Relaxed structures from a DFT study of interstitial O near the interface of amorphous Al2O3 on bixbyite In2O3(001)

They can include metastable forms and reference structures, such as a clean host or a free molecule. Learned potentials proposed many of the starting structures, and made any amorphous part.

A periodic cell (Al88In96O277, charge +2), relaxed in HSE06:
461
Lattice="10.1571 10.1571 0 -10.1571 10.1571 0 0 0 26.5713" pbc="T T T"
O -0.494 3.276 0.042
O -0.434 13.273 0.069
O -3.706 3.958 0.184
O 3.881 9.403 0.332
O 1.967 14.663 0.27
O -6.295 9.362 0.401
O -4.158 14.007 0.354
In -7.527 7.703 0.982
In 2.614 7.833 1.026
In -2.307 2.655 1.136
In -0.062 4.982 1.133
In -2.555 7.726 1.143
In 0.197 9.838 1.073
In 0.091 15.08 1.089
In 0.185 19.942 1.09
In 7.601 7.719 1.174
In -2.154 12.739 1.192
In 2.711 12.937 1.237
In -4.811 5.403 1.271
In 5.178 5.53 1.328
In -4.852 10.628 1.3
In 5.268 10.698 1.272
In -7.409 12.784 1.304
O 1.187 6.359 2.049
O -0.861 1.233 2.077
O 6.293 9.065 2.146
O -3.819 9.046 2.155
O -0.808 11.342 2.169
O 4.196 14.162 2.246
O 1.182 16.566 2.159
O -6.156 6.748 2.348
O -6.004 14.166 2.325
O 1.323 3.653 2.445
O 3.905 6.824 2.384
O -8.466 9.149 2.435
O 1.672 9.15 2.429
O -1.459 4.109 2.499
O -3.36 6.312 2.525
O -1.076 8.618 2.455
O 3.64 11.457 2.549
O -1.395 14.254 2.518
O -3.427 16.465 2.529
O -1.104 18.804 2.495
O -6.451 11.422 2.602
O -3.629 11.836 2.635
O 6.484 11.858 2.641
O 1.383 13.764 2.695
In 7.811 10.263 3.344
In 2.651 15.376 3.344
In 2.628 5.185 3.355
In -2.313 10.24 3.385
In -0.183 2.655 3.657
In -4.646 7.723 3.691
In 0.46 7.735 3.664
In 5.529 7.769 3.72
In -0.155 12.836 3.748
In 0.471 17.898 3.677
In -5.215 12.802 3.805
In 4.905 12.817 3.78
In -7.497 10.27 4.032
In 2.657 10.307 4.027
In -2.392 5.209 4.094
In -2.376 15.363 4.071
O 1.359 1.73 4.78
O 1.695 6.344 4.835
O -1.065 6.79 4.803
O -6.152 8.7 4.769
O 3.991 8.717 4.765
O -3.718 13.824 4.844
O 6.437 13.817 4.836
O -1.066 16.948 4.804
O 3.633 4.116 4.94
O -3.374 9.159 4.866
O 6.783 9.183 4.871
O -1.404 11.421 4.894
O 8.754 11.422 4.854
O 1.356 11.842 4.865
O 3.658 14.277 4.922
O 1.72 16.508 4.89
O -0.937 4.016 5.23
O -3.844 6.419 5.246
O 6.317 6.424 5.244
O -8.909 9.11 5.225
O 1.241 9.092 5.203
O -6.065 11.473 5.299
O 4.096 11.48 5.284
O -0.96 14.185 5.285
In 0.148 0.499 6.224
In -2.38 2.686 6.235
In 0.14 5.568 6.239
In -7.488 7.762 6.239
In -2.41 7.765 6.236
In 2.663 7.769 6.223
In 7.754 7.77 6.232
In -4.931 9.953 6.233
In 5.222 9.965 6.236
In 0.151 15.736 6.247
In 2.685 2.69 6.255
In 0.157 10.639 6.256
In -2.378 12.846 6.263
In 2.691 12.854 6.258
In -4.943 15.049 6.264
In 5.213 15.042 6.264
O 1.264 4.043 7.209
O -6.063 6.43 7.206
O 4.083 6.436 7.19
O -0.98 9.106 7.179
O -3.818 11.511 7.186
O 6.343 11.515 7.181
O 1.271 14.2 7.214
O -0.98 19.278 7.172
O -6.52 9.198 7.548
O 3.633 9.199 7.543
O -1.037 1.728 7.629
O -3.352 4.119 7.556
O -1.428 6.349 7.552
O 1.326 6.807 7.624
O -3.753 8.746 7.63
O 6.403 8.749 7.626
O -8.45 11.43 7.568
O 1.716 11.431 7.594
O -3.363 14.28 7.565
O -1.427 16.517 7.559
O -1.037 11.872 7.655
O -6.133 13.82 7.685
O 4.029 13.817 7.686
O 1.33 16.967 7.654
In 2.678 5.242 8.443
In -2.407 10.319 8.417
In 7.752 10.323 8.407
In 2.681 15.398 8.451
In 0.492 2.704 8.771
In -5.3 7.791 8.766
In -0.207 7.781 8.768
In 4.856 7.793 8.759
In -4.586 12.861 8.791
In 0.497 12.859 8.779
In 5.578 12.861 8.79
In -0.208 17.946 8.77
In -2.391 5.246 9.102
In -7.483 10.324 9.109
In 2.679 10.323 9.119
In -2.391 15.407 9.103
O -3.741 6.825 9.834
O 6.412 6.828 9.831
O -1.041 3.67 9.871
O 1.328 8.757 9.879
O -1.431 9.21 9.93
O 8.726 9.217 9.925
O -3.368 11.447 9.938
O 6.798 11.45 9.934
O -6.147 11.889 9.929
O 4.017 11.892 9.931
O -1.045 13.828 9.866
O 1.327 18.925 9.885
O 1.705 4.13 9.98
O 3.631 6.39 9.956
O 1.706 14.285 9.984
O 3.633 16.548 9.966
O 1.252 1.37 10.342
O -3.788 4.073 10.302
O -0.964 6.435 10.322
O -6.075 9.159 10.313
O 4.086 9.158 10.313
O -3.791 14.228 10.304
O -0.967 16.598 10.326
O 1.255 11.521 10.356
In -2.369 2.726 11.283
In 2.678 2.691 11.345
In 0.143 4.889 11.307
In -4.906 5.618 11.285
In 5.25 5.615 11.281
In -7.477 7.832 11.302
In -2.433 7.795 11.278
In 2.681 7.828 11.3
In 7.723 7.805 11.274
In 0.118 10.001 11.301
In -4.967 10.694 11.325
In 5.194 10.701 11.323
In 2.678 12.847 11.348
In -2.375 12.877 11.281
In 0.137 15.047 11.302
In 0.117 20.169 11.3
O -3.869 9.145 12.214
O 6.291 9.155 12.216
O -6.026 14.205 12.165
O 4.131 14.21 12.162
O 1.238 6.438 12.342
O 1.234 16.6 12.337
O -0.978 1.389 12.371
O -0.983 11.535 12.367
O -1.394 4.136 12.644
O -3.355 6.374 12.6
O -1.063 8.774 12.629
O 1.679 9.2 12.646
O -3.741 11.971 12.624
O 6.418 11.989 12.618
O -1.405 14.286 12.628
O -3.356 16.538 12.591
O -1.065 18.946 12.623
O -6.131 6.888 12.679
O 4.031 6.888 12.675
O -8.479 9.209 12.652
O 1.354 13.82 12.744
O 1.367 3.664 12.754
O -6.54 11.481 12.841
O 3.625 11.481 12.838
In 2.745 5.284 13.382
In -2.482 10.297 13.414
In 7.674 10.311 13.418
In 2.729 15.443 13.376
In 0.389 7.751 13.787
In -5.234 12.901 13.843
In 4.923 12.924 13.836
In 0.392 17.923 13.776
In -0.162 2.75 13.918
In -4.65 7.767 13.92
In 5.52 7.763 13.915
In -0.169 12.898 13.907
In -2.281 15.481 14.137
In -2.275 5.33 14.153
In -7.603 10.238 14.277
In 2.561 10.233 14.261
O 3.909 4.327 14.815
O 3.827 14.435 14.804
O -1.232 17.153 14.844
O -1.238 6.997 14.877
O -3.184 8.978 14.858
O 6.982 8.977 14.858
O -6.003 9.075 14.982
O 4.175 9.084 14.976
O -3.441 13.731 15.049
O 1.061 1.433 15.077
O -3.425 3.612 15.079
O 1.06 11.574 15.063
O -4.039 6.183 15.246
O 6.139 6.173 15.241
O 2.126 6.286 15.227
O -1.483 11.294 15.187
O 8.678 11.302 15.191
O -4.37 11.421 15.207
O 5.813 11.458 15.176
O 2.12 16.448 15.242
O -0.82 14.331 15.318
O -0.788 4.18 15.352
O 1.115 8.913 15.41
O 1.096 19.073 15.425
Al -2.909 12.169 15.775
Al 7.267 12.198 15.781
Al -2.182 8.087 15.93
Al 8.002 8.08 15.913
Al 4.791 10.353 16.043
Al -0.022 0.186 16.079
Al -5.398 10.319 16.085
Al -0.02 10.343 16.072
Al -4.14 4.771 16.237
Al -4.176 14.889 16.191
Al 3.096 4.978 16.276
O -6.825 11.347 16.267
O 3.344 11.346 16.251
Al 3.041 15.101 16.271
O 1.652 3.906 16.437
O 1.59 14.036 16.412
Al 1.724 7.351 16.627
Al 1.91 2.11 16.732
Al 0.101 4.801 16.725
Al 1.908 12.258 16.707
Al 0.039 14.941 16.708
Al 1.651 17.467 16.653
O -1.024 9.065 16.89
O -1.031 19.225 16.9
O -5.53 14.25 17.134
O 4.628 14.275 17.111
O 0.195 6.526 17.211
O 0.091 16.672 17.198
O -3.126 7.644 17.349
O 7.052 7.638 17.333
O -2.736 15.027 17.349
O -2.705 4.92 17.387
O 0.626 1.083 17.518
O 5.661 10.008 17.512
O 0.617 11.257 17.512
O -2.863 12.227 17.547
O 3.055 6.264 17.56
O -4.619 9.922 17.591
O 7.341 12.272 17.553
O 2.833 16.287 17.63
O 1.46 8.579 17.954
O 1.429 18.658 18.012
O -0.372 3.981 18.34
Al -0.28 8.148 18.307
O -0.416 14.108 18.303
Al -0.337 18.263 18.325
Al -2.143 3.538 18.399
Al -2.596 6.363 18.383
Al -2.185 13.654 18.39
Al -2.706 16.458 18.358
O 2.421 2.786 18.502
Al 5.89 8.45 18.452
O 2.446 12.941 18.459
Al 4.164 13.373 18.539
Al -4.327 8.329 18.57
Al -6.02 13.38 18.566
Al -3.664 10.997 18.702
Al 6.554 11.04 18.705
O 4.205 8.243 18.919
O -6.03 7.993 18.976
O 5.94 6.505 19.212
Al -9.409 10.834 19.243
Al 3.813 6.436 19.252
Al -7.585 8.696 19.329
Al 2.594 8.776 19.258
Al 0.732 10.886 19.251
Al 1.078 13.749 19.328
Al 1.074 3.562 19.418
O -3.946 6.626 19.42
O -1.267 6.981 19.409
O -5.155 12.005 19.391
O 5.02 11.996 19.374
Al 3.351 16.382 19.38
O -1.401 17.089 19.416
O -3.35 9.438 19.582
O 6.844 9.44 19.561
O -0.422 9.541 19.588
O 4.286 14.734 19.643
O -0.426 19.662 19.593
O -3.218 3.922 19.72
O 4.197 4.59 19.67
O -7.709 10.4 19.749
O -3.251 14.099 19.709
O 2.427 10.452 19.759
O -2.452 11.633 20.042
O 2.216 7.269 20.075
O 7.729 11.617 20.065
O 0.268 2.143 20.153
O 0.272 12.368 20.155
O 1.879 15.015 20.254
O 2.088 17.465 20.282
O 1.798 4.723 20.535
Al -4.237 5.317 20.581
Al 8.252 9.838 20.639
Al -1.932 9.852 20.631
Al -4.273 15.461 20.593
Al 3.922 11.191 20.75
Al -6.258 11.152 20.756
Al -3.719 12.736 20.892
Al 6.473 12.74 20.91
O -5.896 6.259 21.213
O 4.377 6.372 21.16
Al -1.673 6.814 21.193
Al -1.619 16.928 21.224
Al 3.573 4.201 21.386
Al 1.541 6.309 21.374
Al 3.662 14.408 21.399
Al -0.93 2.254 21.53
Al -0.953 12.443 21.532
O -7.112 12.574 21.498
O 3.086 12.634 21.513
Al 1.647 16.313 21.617
O -2.883 5.691 21.734
O -4.649 11.37 21.715
O 5.523 11.39 21.727
O -2.936 15.892 21.716
O -2.298 8.394 21.78
O 7.92 8.378 21.774
O -6.439 9.491 21.789
O 3.718 9.523 21.751
O -4.773 14.107 21.769
O 5.428 14.106 21.778
O -0.162 6.171 21.911
O -1.002 10.709 21.996
O 9.164 10.69 22.026
O -0.132 16.261 21.957
O -2.417 2.955 22.113
Al 3.971 7.759 22.141
O -2.459 13.13 22.1
Al -6.196 7.71 22.198
O 0.144 3.395 22.454
O 0.114 13.53 22.509
O 2.329 7.322 22.676
O 2.473 14.831 22.687
Al 1.797 2.793 22.834
Al 1.808 13.027 22.803
O 2.361 17.502 22.849
O 2.7 4.491 22.916
O -8.684 11.106 23.004
O 1.488 11.134 22.981
Al -3.251 4.241 23.076
Al -3.307 14.421 23.071
Al -7.231 10.14 23.218
Al 2.947 10.187 23.182
Al -0.254 4.966 23.294
Al -3.236 8.298 23.328
Al 6.999 8.341 23.307
Al -0.028 0.072 23.422
O 5.257 7.831 23.427
Al -0.012 10.251 23.37
Al -4.445 11.305 23.44
Al -0.228 15.112 23.365
O -4.955 7.739 23.489
Al 5.736 11.363 23.466
O 0.137 8.594 23.937
O -3.265 10.021 23.985
O 6.92 10.044 23.973
O 0.063 18.722 23.977
O -1.738 4.704 24.139
O 4.122 11.075 24.132
O -1.789 14.895 24.068
O -4.041 5.407 24.163
O -6.049 11.048 24.162
O -4.052 12.851 24.165
O 6.155 12.896 24.177
O -4.19 15.476 24.278
O -2.198 7.426 24.437
Al 1.769 7.654 24.417
O 0.833 5.866 24.451
O 0.83 16.005 24.546
O -2.294 17.528 24.475
Al 1.725 17.818 24.534
O 1.531 3.156 24.61
O 2.607 9.245 24.581
O 1.681 13.295 24.593
Al 2.369 4.885 24.654
O -7.664 9.298 24.655
O -0.689 1.05 24.822
Al 4.965 6.656 24.799
O -0.674 11.215 24.76
Al -5.341 6.335 24.903
O 3.214 6.594 25.078
Al 2.329 15.014 25.147
Al -2.666 5.846 25.211
O 4.121 14.719 25.333
Al -2.679 15.885 25.302
O 3.85 4.16 25.445
Al -0.676 7.802 25.374
Al -2.229 10.525 25.366
Al 7.908 10.492 25.399
O 3.11 16.918 25.428
Al -0.743 17.924 25.415
Al 0.523 12.356 25.547
Al 0.448 2.223 25.601
Al -4.972 13.096 25.603
Al 5.262 13.389 25.604
Al 3.248 10.569 25.729
Al -6.946 10.494 25.791
O -4.121 6.704 26.296
O 5.949 6.754 26.34
O 0.962 8.002 26.256
O 8.591 9.14 26.338
O -1.502 9.174 26.318
O 0.871 18.226 26.333
O 2.887 4.383 26.531
O -1.357 6.357 26.522
O 1.611 11.228 26.483
O 6.926 11.313 26.535
O -3.218 11.379 26.502
O -5.953 11.936 26.52
O 4.211 12.112 26.453
O -2.846 14.405 26.493
O -1.337 16.533 26.547
O -8.57 11.301 26.555

A periodic cell (Al88In96O277, charge +1, net moment 1 μB), relaxed in HSE06:
461
Lattice="10.1571 10.1571 0 -10.1571 10.1571 0 0 0 26.5713" pbc="T T T"
O -8.563 11.262 0.023
O 2.119 4.538 0.145
O -0.479 13.275 0.065
O -3.731 3.949 0.193
O 3.877 9.405 0.343
O 1.961 14.633 0.257
O -6.292 9.395 0.375
O -3.877 13.98 0.762
In 0.18 4.921 1.012
In -7.51 7.719 0.968
In 2.593 7.811 1.026
In -2.281 2.687 1.132
In 0.202 9.832 1.075
In 0.099 15.084 1.077
In 0.209 19.957 1.094
In 2.747 2.793 1.19
In 5.144 5.551 1.234
In -2.542 7.716 1.151
In 7.623 7.725 1.189
In 2.72 12.925 1.239
In -4.803 5.405 1.274
In -4.919 10.652 1.33
In 5.284 10.707 1.258
In -2.137 12.723 1.259
O -0.856 1.223 2.093
O 1.177 6.418 2.13
O -3.832 9.052 2.131
O 6.309 9.079 2.138
O -0.8 11.342 2.182
O 4.19 14.17 2.245
O 1.192 16.559 2.151
O -6.154 6.756 2.34
O -6.012 14.219 2.272
O 3.927 6.845 2.365
O -8.445 9.136 2.432
O 1.677 9.177 2.437
O -1.396 4.133 2.463
O -3.365 6.318 2.529
O -1.086 8.634 2.463
O 3.655 11.462 2.55
O -1.374 14.278 2.509
O -3.439 16.481 2.509
O -1.083 18.803 2.494
O 1.354 3.627 2.589
O -6.501 11.499 2.568
O -3.64 11.794 2.65
O 6.491 11.87 2.636
O 1.39 13.757 2.692
In 7.82 10.278 3.336
In 2.656 15.376 3.335
In 2.612 5.208 3.35
In -2.319 10.223 3.39
In -0.177 2.669 3.66
In -4.645 7.727 3.683
In 0.46 7.742 3.673
In 5.525 7.769 3.694
In 0.484 17.895 3.669
In -5.245 12.832 3.768
In -0.14 12.843 3.761
In 4.917 12.82 3.773
In -7.503 10.303 4.006
In 2.664 10.306 4.021
In -2.39 15.375 4.045
In -2.355 5.203 4.054
O 1.349 1.711 4.821
O -1.062 6.797 4.814
O -6.153 8.715 4.755
O 4 8.718 4.768
O -3.719 13.823 4.817
O 6.448 13.827 4.827
O -1.063 16.946 4.796
O 3.645 4.124 4.926
O 1.71 6.349 4.879
O -3.378 9.155 4.869
O 6.789 9.184 4.861
O -1.401 11.42 4.891
O 8.751 11.429 4.862
O 1.363 11.845 4.871
O 3.664 14.279 4.921
O 1.725 16.503 4.886
O -0.94 4.024 5.247
O -3.836 6.418 5.236
O 6.317 6.427 5.236
O -8.906 9.107 5.216
O 1.247 9.099 5.213
O -6.061 11.482 5.28
O 4.102 11.483 5.284
O -0.967 14.188 5.275
In 0.151 0.498 6.222
In -2.376 2.692 6.23
In 2.685 2.693 6.242
In 0.148 5.573 6.24
In -7.486 7.77 6.224
In -2.414 7.755 6.234
In 2.668 7.77 6.228
In 7.756 7.772 6.217
In -4.937 9.959 6.219
In 5.23 9.963 6.224
In -2.386 12.845 6.244
In 5.224 15.047 6.25
In -4.942 15.05 6.248
In 0.149 15.738 6.236
In 0.158 10.638 6.255
In 2.7 12.855 6.255
O 1.269 4.044 7.215
O -6.061 6.434 7.198
O 4.092 6.434 7.197
O -0.982 9.107 7.181
O -3.819 11.511 7.181
O 6.344 11.516 7.181
O 1.271 14.202 7.208
O -0.977 19.277 7.17
O -6.519 9.2 7.544
O 3.639 9.201 7.546
O -1.037 1.728 7.636
O -3.353 4.12 7.559
O -1.425 6.351 7.562
O 1.331 6.809 7.645
O -3.755 8.747 7.627
O 6.408 8.749 7.622
O -8.444 11.434 7.582
O 1.719 11.435 7.597
O -1.04 11.875 7.65
O -3.364 14.279 7.554
O -1.427 16.519 7.553
O 1.332 16.97 7.646
O -6.132 13.819 7.678
O 4.032 13.823 7.684
In 2.682 5.241 8.443
In -2.408 10.318 8.408
In 7.755 10.326 8.402
In 2.682 15.402 8.44
In 0.496 2.704 8.771
In -5.299 7.791 8.758
In -0.208 7.781 8.77
In 4.861 7.794 8.755
In -4.587 12.86 8.781
In 0.497 12.861 8.771
In 5.581 12.863 8.784
In -0.207 17.947 8.762
In -2.388 5.244 9.103
In -7.481 10.324 9.109
In 2.681 10.323 9.117
In -2.391 15.407 9.093
O -3.743 6.825 9.836
O 6.414 6.827 9.83
O -1.036 3.67 9.878
O 1.328 8.76 9.885
O -1.434 9.21 9.931
O 8.727 9.218 9.923
O -3.368 11.446 9.933
O 6.799 11.45 9.936
O -6.144 11.891 9.934
O 4.019 11.893 9.93
O -1.045 13.829 9.862
O 1.327 18.923 9.886
O 1.709 4.131 9.988
O 3.634 6.389 9.961
O 1.707 14.288 9.979
O 3.632 16.549 9.963
O -3.785 4.072 10.306
O -0.964 6.435 10.332
O -6.075 9.158 10.312
O 4.087 9.157 10.315
O -3.793 14.227 10.297
O -0.966 16.598 10.321
O 1.254 1.37 10.352
O 1.255 11.523 10.356
In -2.367 2.725 11.285
In 2.678 2.691 11.349
In 0.146 4.888 11.312
In -4.907 5.617 11.283
In 5.25 5.614 11.278
In -7.477 7.831 11.301
In -2.434 7.793 11.279
In 2.682 7.826 11.3
In 7.726 7.805 11.269
In 0.118 10.001 11.298
In -4.965 10.693 11.321
In 5.197 10.701 11.321
In 2.679 12.849 11.343
In -2.377 12.876 11.274
In 0.136 15.047 11.297
In 0.118 20.167 11.299
O -3.871 9.142 12.215
O 6.294 9.156 12.216
O -6.023 14.205 12.174
O 4.13 14.211 12.163
O 1.233 16.598 12.34
O -0.975 1.388 12.377
O 1.241 6.435 12.35
O -0.986 11.533 12.364
O -3.358 6.372 12.607
O -1.064 8.773 12.63
O 1.677 9.198 12.647
O -3.741 11.968 12.621
O 6.42 11.989 12.62
O -1.408 14.285 12.623
O -3.355 16.538 12.588
O -1.064 18.944 12.622
O -1.391 4.133 12.654
O -6.133 6.885 12.681
O 4.032 6.886 12.678
O -8.478 9.206 12.655
O 1.352 13.819 12.74
O 1.371 3.664 12.765
O -6.544 11.48 12.847
O 3.624 11.481 12.836
In 2.75 5.283 13.394
In -2.484 10.291 13.413
In 7.677 10.31 13.419
In 2.726 15.441 13.379
In 0.388 7.75 13.788
In -5.236 12.897 13.842
In 4.922 12.922 13.837
In 0.393 17.924 13.78
In -0.159 2.748 13.928
In -4.653 7.76 13.926
In 5.524 7.762 13.912
In -0.172 12.894 13.9
In -2.284 15.479 14.135
In -2.276 5.324 14.161
In -7.609 10.237 14.283
In 2.56 10.231 14.259
O 3.913 4.321 14.829
O 3.815 14.421 14.805
O -1.233 17.152 14.842
O -1.237 6.99 14.879
O -3.184 8.968 14.86
O 6.987 8.975 14.857
O -6.008 9.071 14.983
O 4.176 9.081 14.969
O -3.449 13.723 15.046
O 1.061 1.433 15.094
O -3.425 3.61 15.085
O 1.054 11.57 15.06
O 6.133 6.165 15.234
O 2.134 6.281 15.24
O -1.489 11.286 15.182
O 8.678 11.3 15.196
O -4.379 11.41 15.204
O 5.812 11.455 15.177
O 2.127 16.448 15.247
O -4.04 6.173 15.258
O -0.825 14.327 15.309
O -0.787 4.171 15.369
O 1.113 8.909 15.412
O 1.092 19.075 15.431
Al -2.917 12.159 15.767
Al 7.266 12.195 15.785
Al -2.182 8.078 15.935
Al 8.007 8.08 15.915
Al 4.788 10.347 16.04
Al -0.021 0.188 16.093
Al -5.406 10.313 16.09
Al -0.023 10.336 16.071
O 3.339 11.339 16.244
Al -4.185 14.882 16.188
Al -4.129 4.764 16.258
Al 3.096 4.972 16.291
O -6.83 11.342 16.286
Al 3.04 15.091 16.275
O 1.652 3.901 16.448
O 1.582 14.031 16.404
Al 1.72 7.339 16.64
Al 0.098 4.786 16.749
Al 1.904 12.253 16.704
Al 0.031 14.934 16.703
Al 1.647 17.452 16.666
Al 1.91 2.11 16.756
O -1.025 9.059 16.892
O -1.031 19.226 16.907
O 4.629 14.269 17.118
O 0.188 6.516 17.22
O -5.532 14.254 17.152
O 0.082 16.663 17.193
O 7.054 7.629 17.326
O -2.733 15.022 17.335
O -2.688 4.905 17.402
O -3.116 7.628 17.356
O 0.624 1.086 17.541
O 5.657 9.991 17.504
O 0.615 11.249 17.511
O -2.87 12.214 17.534
O 3.044 6.254 17.579
O -4.622 9.901 17.587
O 7.334 12.266 17.554
O 2.82 16.267 17.639
O 1.457 8.569 17.961
O 1.428 18.64 18.026
Al -0.285 8.146 18.315
O -0.424 14.096 18.292
Al -0.342 18.271 18.335
Al -2.133 3.514 18.422
O -0.359 3.976 18.375
Al -2.583 6.351 18.396
O 2.438 12.939 18.45
Al -2.192 13.641 18.375
Al -2.703 16.45 18.352
O 2.417 2.802 18.529
Al 5.888 8.434 18.45
Al 4.159 13.358 18.545
Al -4.332 8.307 18.574
Al -6.019 13.391 18.594
Al -3.67 10.981 18.693
Al 6.536 11.027 18.706
O 4.202 8.237 18.922
O -6.036 7.972 18.978
O 5.934 6.494 19.194
Al 3.816 6.431 19.27
Al -7.581 8.69 19.343
Al 2.593 8.772 19.265
Al -9.412 10.847 19.273
Al 0.733 10.882 19.251
Al 1.073 13.752 19.318
O -3.946 6.609 19.417
O -1.261 6.977 19.426
O -5.157 11.998 19.379
O 4.996 11.967 19.362
Al 3.318 16.35 19.395
O -1.401 17.094 19.412
Al 1.093 3.575 19.476
O -3.354 9.421 19.577
O 6.838 9.422 19.558
O -0.424 9.539 19.587
O -0.428 19.672 19.603
O -3.22 3.913 19.727
O 4.182 4.596 19.703
O -3.269 14.089 19.678
O 4.28 14.71 19.658
O -7.71 10.399 19.752
O 2.423 10.446 19.765
O -2.455 11.616 20.013
O 7.703 11.602 20.043
O 2.215 7.268 20.089
O 0.277 2.158 20.203
O 0.28 12.368 20.152
O 1.859 15.035 20.228
O 2.093 17.468 20.309
O 1.81 4.719 20.634
Al -4.228 5.306 20.584
Al -1.939 9.849 20.627
Al 8.242 9.858 20.64
Al -4.27 15.455 20.585
Al -6.255 11.147 20.761
Al 3.934 11.187 20.759
Al -3.711 12.722 20.866
Al 6.522 12.732 20.93
O -5.891 6.231 21.223
O 4.401 6.386 21.168
Al -1.662 6.815 21.216
Al -1.623 16.937 21.223
Al 1.547 6.331 21.404
Al 3.698 14.395 21.426
Al 3.594 4.202 21.47
Al -0.932 12.438 21.531
O -7.09 12.572 21.509
O 3.099 12.63 21.523
Al -0.833 2.271 21.643
Al 1.64 16.301 21.631
O -2.878 5.692 21.733
O -4.639 11.352 21.69
O 5.544 11.391 21.735
O -2.93 15.891 21.691
O -2.302 8.397 21.782
O 7.917 8.388 21.774
O -6.432 9.463 21.775
O 3.722 9.523 21.753
O -4.75 14.091 21.754
O 5.46 14.094 21.791
O -0.15 6.178 21.939
O -0.999 10.705 21.989
O 9.164 10.692 22.041
O -2.435 13.141 22.045
O -0.141 16.257 21.964
O -2.354 2.975 22.111
Al -6.197 7.689 22.192
Al 3.991 7.765 22.151
O 0.116 13.529 22.515
O 0.231 3.385 22.578
O 2.363 7.309 22.703
O 2.472 14.822 22.672
Al 1.808 13.018 22.804
Al 1.905 2.771 22.926
O 2.366 17.492 22.865
O -8.674 11.063 22.958
O 1.487 11.123 22.971
Al -3.21 4.256 23.081
O 2.833 4.424 23.075
Al -3.331 14.362 23.056
Al -7.237 10.086 23.213
Al 2.939 10.167 23.191
Al -3.251 8.315 23.328
Al 6.999 8.352 23.31
Al -0.008 0.041 23.421
Al -0.181 4.986 23.35
Al -0.014 10.243 23.372
Al -4.477 11.308 23.421
Al -0.258 15.106 23.369
O -4.959 7.725 23.486
O 5.252 7.858 23.45
Al 5.736 11.355 23.479
O 0.133 8.586 23.943
O -3.286 10.032 23.976
O 6.928 10.045 23.983
O 0.069 18.691 23.973
O -1.705 4.739 24.134
O -6.062 11.015 24.13
O 4.118 11.059 24.133
O -4.006 12.834 24.093
O -1.831 14.885 24.065
O -4.017 5.402 24.175
O 6.173 12.89 24.174
O -4.238 15.524 24.171
O -2.214 7.46 24.439
Al 1.773 7.6 24.445
O 0.925 5.835 24.467
O 0.82 15.979 24.544
O -2.28 17.519 24.45
O 2.589 9.23 24.591
O 1.675 13.282 24.589
Al 1.726 17.817 24.552
O 1.711 2.994 24.694
O -7.681 9.302 24.679
O -0.681 11.231 24.744
O -0.659 1.015 24.816
Al 4.937 6.667 24.813
Al 2.489 4.775 24.935
Al -5.334 6.323 24.902
Al 2.324 14.999 25.139
Al -2.641 5.873 25.212
O 3.224 6.635 25.215
Al -2.261 10.584 25.341
O 4.114 14.708 25.287
Al -2.71 15.913 25.282
Al -0.708 7.856 25.394
Al 7.928 10.493 25.407
O 3.112 16.91 25.44
Al -0.743 17.906 25.416
Al 0.48 2.181 25.621
Al 0.51 12.363 25.555
Al 5.265 13.39 25.594
O -5.772 14.498 25.566
Al 3.24 10.557 25.736
Al -6.933 10.557 25.773
Al -4.553 13.074 25.75
O -3.045 14.231 26.148
O -4.126 6.701 26.297
O 6.016 6.74 26.293
O 0.915 8.055 26.296
O 8.597 9.123 26.335
O -1.554 9.243 26.323
O 0.864 18.189 26.334
O -3.283 11.532 26.407
O 4.211 12.111 26.442
O -1.34 6.39 26.504
O 1.603 11.239 26.487
O 6.946 11.316 26.54
O -5.9 12.024 26.484
O -1.37 16.495 26.543
O -0.538 3.213 26.568
